DFT results

According to r2SCAN, an In atom (bonded to 5 O; to 6 O without the defect; 2.60 Å from the defect) at an O vacancy holding one H (charge +1; as H on metal; the missing O was bonded to 1 In and 3 Zn; nearest metals Zn at 1.9 Å, Zn at 2.3 Å, In at 2.6 Å, Zn at 2.9 Å and Ga at 3.2 Å) in a-InGaZnO4 obtained at a quenching rate of 270 K ps⁻¹ (remark: not checked against measurements; a learned potential made the glass; includes a lasting rearrangement of the glass; without the cell's charged background, about 0.2 eV higher per unit of positive charge; with the core hole its sign may differ) has a ΔE_B(In 1s, initial state) with respect to the pristine-film In average of -0.23 eV and an initial-state contribution to the In 1s binding energy shift, referenced to the same atom with no defect present of 0.13 eV.
According to r2SCAN, an In atom (bonded to 6 O; 3.59 Å from the defect) at an O vacancy holding two H (charge 0; as two H on metals; the missing O was bonded to 3 In and 1 Ga; nearest metals Ga at 1.9 Å, In at 2.3 Å, In at 2.6 Å, In at 2.6 Å and Ga at 3.3 Å) in a-InGaZnO (In:Ga:Zn = 2:1:2) (remark: not checked against measurements; a learned potential made the glass; with the core hole its sign may differ) has a ΔE_B(In 1s, initial state) with respect to the pristine-film In average of -0.56 eV and an initial-state contribution to the In 1s binding energy shift, referenced to the same atom with no defect present of -0.01 eV.
According to r2SCAN, an In atom (bonded to 5 O; 3.11 Å from the defect) at interstitial H (charge -1; as H on metal; nearest metals In at 1.9 Å, In at 2.0 Å, Ga at 2.8 Å, Ga at 3.0 Å and In at 3.1 Å) in a-InGaZnO (In:Ga:Zn = 10:1:1) (remark: not checked against measurements; a learned potential made the glass; usually not the lowest form at this charge; without the cell's charged background, about 0.2 eV higher per unit of positive charge; with the core hole its sign may differ) has a ΔE_B(In 1s, initial state) with respect to the pristine-film In average of 0.23 eV and an initial-state contribution to the In 1s binding energy shift, referenced to the same atom with no defect present of 0.00 eV.
At the r2SCAN level, an In atom (with a share of the trapped electrons; neighbours O at 2.14, 2.26, 2.27 and 2.40 Å; nearest metal In at 2.94 Å; 3.17 Å from the defect) at interstitial H (charge -1; as a hydroxyl; nearest metals In at 2.6 Å, Zn at 2.7 Å, In at 2.7 Å, In at 2.7 Å and Zn at 2.8 Å) in indium zinc oxide (amorphous, 2 In per 1 Zn) (remark: not checked against measurements; a learned potential made the glass; it may ionize in a larger cell; metals trap two of the electrons, and in HSE06 such forms are almost never as stable as charge +1; without the cell's charged background, about 0.2 eV higher per unit of positive charge; with the core hole its sign may differ) shows a ΔE_B(In 1s, initial state) with respect to the pristine-film In average of 0.20 eV and an initial-state contribution to the In 1s binding energy shift, referenced to the same atom with no defect present of 0.25 eV.
At the r2SCAN level, an In atom (bonded to 5 O; 3.87 Å from the defect) at an O vacancy (charge 0; the missing O was bonded to 4 Ga; nearest metals Ga at 1.3 Å, Ga at 1.6 Å, Ga at 2.3 Å, Ga at 2.3 Å and Ga at 3.4 Å) in indium gallium oxide (amorphous, 1 In per 5 Ga) (remark: not checked against measurements; a learned potential made the glass; with the core hole its sign may differ) shows a ΔE_B(In 1s, initial state) with respect to the pristine-film In average of 0.79 eV and an initial-state contribution to the In 1s binding energy shift, referenced to the same atom with no defect present of 0.45 eV.
At the r2SCAN level, an In atom (bonded to 6 O; 3.26 Å from the defect) at interstitial H (charge -1; as H on metal; nearest metals In at 1.9 Å, In at 2.0 Å, In at 2.8 Å, In at 2.8 Å and In at 3.3 Å) in amorphous In2O3 (remark: not checked against measurements; a learned potential made the glass; usually not the lowest form at this charge; without the cell's charged background, about 0.2 eV higher per unit of positive charge; with the core hole its sign may differ) shows a ΔE_B(In 1s, initial state) with respect to the pristine-film In average of 0.24 eV and an initial-state contribution to the In 1s binding energy shift, referenced to the same atom with no defect present of 0.02 eV.
According to r2SCAN, an In atom (bonded to 5 O; 2.73 Å from the defect) at interstitial H (charge -1; as H on metal; nearest metals Zn at 1.6 Å, Zn at 1.7 Å, In at 2.7 Å, In at 3.4 Å and Ga at 3.6 Å) in a-InGaZnO (In:Ga:Zn = 5:1:6) (remark: not checked against measurements; a learned potential made the glass; usually not the lowest form at this charge; includes a lasting rearrangement of the glass; without the cell's charged background, about 0.2 eV higher per unit of positive charge; with the core hole its sign may differ) has a ΔE_B(In 1s, initial state) with respect to the pristine-film In average of -0.29 eV and an initial-state contribution to the In 1s binding energy shift, referenced to the same atom with no defect present of -0.34 eV.
According to r2SCAN, an In atom (with a share of the trapped electrons; neighbours O at 2.12, 2.16, 2.29 and 2.36 Å; nearest metal Zn at 2.80 Å; 4.91 Å from the defect) at an O vacancy holding one H (charge -1; as H on metal; the missing O was bonded to 4 Zn; nearest metals Zn at 1.9 Å, Zn at 2.1 Å, Zn at 2.1 Å, Zn at 2.8 Å and Zn at 3.0 Å) in a-InGaZnO (In:Ga:Zn = 1:1:4) (remark: not checked against measurements; a learned potential made the glass; it may ionize in a larger cell; metals trap two of the electrons, and in HSE06 such forms are almost never as stable as charge +1; without the cell's charged background, about 0.2 eV higher per unit of positive charge; with the core hole its sign may differ) has a ΔE_B(In 1s, initial state) with respect to the pristine-film In average of 0.03 eV and an initial-state contribution to the In 1s binding energy shift, referenced to the same atom with no defect present of 0.38 eV.
At the r2SCAN level, an In atom (bonded to 6 O; 3.27 Å from the defect) at interstitial H (charge -1; as a hydroxyl; nearest metals In at 2.7 Å, In at 2.7 Å, In at 3.0 Å, In at 3.3 Å and In at 3.5 Å) in amorphous In-Ga-Zn oxide (In:Ga:Zn = 3:1:1) (remark: not checked against measurements; a learned potential made the glass; it may ionize in a larger cell; metals trap two of the electrons, and in HSE06 such forms are almost never as stable as charge +1; without the cell's charged background, about 0.2 eV higher per unit of positive charge; with the core hole its sign may differ) shows a ΔE_B(In 1s, initial state) with respect to the pristine-film In average of -0.02 eV and an initial-state contribution to the In 1s binding energy shift, referenced to the same atom with no defect present of -0.10 eV.
At the r2SCAN level, an In atom (bonded to 5 O; 2.68 Å from the defect) at interstitial H (charge +1; as a hydroxyl; nearest metals Zn at 2.2 Å, Ga at 2.5 Å, In at 2.7 Å, In at 2.7 Å and In at 2.7 Å) in a-InGaZnO (In:Ga:Zn = 5:1:3) (remark: not checked against measurements; a learned potential made the glass; the structure isn't a minimum in HSE06; without the cell's charged background, about 0.2 eV higher per unit of positive charge; with the core hole its sign may differ) shows a ΔE_B(In 1s, initial state) with respect to the pristine-film In average of 0.59 eV and an initial-state contribution to the In 1s binding energy shift, referenced to the same atom with no defect present of 0.40 eV.
At the r2SCAN level, an In atom (bonded to 5 O; 3.09 Å from the defect) at an O vacancy (charge 0; the missing O was bonded to 3 In and 1 Zn; nearest metals Zn at 1.6 Å, In at 1.9 Å, In at 2.5 Å, In at 2.9 Å and In at 3.1 Å) in a-InGaZnO (In:Ga:Zn = 3:1:2) (remark: not checked against measurements; a learned potential made the glass; it may ionize in a larger cell; with the core hole its sign may differ) shows a ΔE_B(In 1s, initial state) with respect to the pristine-film In average of 0.26 eV and an initial-state contribution to the In 1s binding energy shift, referenced to the same atom with no defect present of 0.31 eV.
According to r2SCAN, an In atom (bonded to 6 O; 3.92 Å from the defect) at interstitial H (charge -1; as H on metal; nearest metals In at 1.8 Å, Ga at 2.1 Å, In at 2.3 Å, Ga at 3.3 Å and In at 3.4 Å) in indium gallium oxide (amorphous, 1 In per 1 Ga) (remark: not checked against measurements; a learned potential made the glass; usually not the lowest form at this charge; without the cell's charged background, about 0.2 eV higher per unit of positive charge; with the core hole its sign may differ) has a ΔE_B(In 1s, initial state) with respect to the pristine-film In average of -0.30 eV and an initial-state contribution to the In 1s binding energy shift, referenced to the same atom with no defect present of -0.02 eV.